Simulation summary

r2SCAN on HSE06 geometries gives Cr on Zr's site in monoclinic ZrO2 in P21/c (charge +1, spin 1/2, about C1 symmetry, nucleus: Cr with 6 O at 1.62 to 2.28 Å, part of the defect and with the most spin) (remark: not checked against measurements) a ⁵³Cr quadrupolar coupling constant CQ of -31.1 MHz.